Simulation summary

PBEsol run on CuRhMnHf (#111) finished: energy of formation = -0.23 eV per atom
rev-vdW-DF2 run on GeSe3 (P21/m), -1.6% biaxial strain in the (001) plane finished: volume = 24.2 Å³ per atom
r2SCAN run on AuYOS (#67), +1% biaxial strain in the (001) plane finished: calculated band gap = 0.81 eV
rev-vdW-DF2 run on WS3 (#60) finished: longest distance from S to its first shell of neighbours = 2.341 Å
HSE06+D3(BJ) run on C12H6N2O2S2 (#14), at 6 GPa (remark: doubtful) finished: mean electron mass = 1.26 electron masses
DD-RSH-CAM run on hexagonal TiZnO3, -0.5% uniaxial strain along [0001] finished: calculated smallest direct gap = 6.017 eV [experiment: unstrained TiZnO3 (R-3): band gap 3.1 eV]
PBEsol+SOC run on Co4CuNi2Pt (#99) finished: calculated band gap = 0.00 eV
PBEsol run on Sn2ZnCa4 (#166) finished: calculated band gap = 0.00 eV
HSE03 run on AlGaPd2Co2Re2 (#115) finished: density of states within about 0.2 eV of the Fermi level = 0.478 states/eV per atom, spin polarisation near the Fermi level = 7.00 %, largest spin moment on one atom = 1.907 μB
r2SCAN run on Sr3Au2Sn3Pb (P1), Cm order with 67% unlike pairs finished: calculated band gap = 0.00 eV
PET-OMat-S (machine-learned potential) run on fluorite-type PtSn2 (Fm-3m), +0.75% biaxial strain in the (111) plane finished: energy relative to the unstrained cell = -0.005 meV/atom, mean in-plane stress, positive in tension = 0.084 GPa
r2SCAN run on In4Sn4SbP3 (P-43m) finished: energy of formation = 0.37 eV per atom
r2SCAN run on HfTiF6 (Fm-3m) finished: calculated band gap = 0.00 eV
BEEF-vdW run on Ni4PtPd4Co4 (#87) finished: density of states within about 0.4 eV of the Fermi level = 1.178 states/eV per atom, spin polarisation near the Fermi level = -68.41 %, largest spin moment on one atom = 1.881 μB
N12 run on SrHSeBr (P63mc) finished: elastic constant C13 = 15.23 GPa, elastic constant C33 = 17.10 GPa, elastic constant C44 = 10.89 GPa, Poisson's ratio (Hill average) = 0.422
r2SCAN run on MoW6Ta (#123) finished: energy of formation = -0.06 eV per atom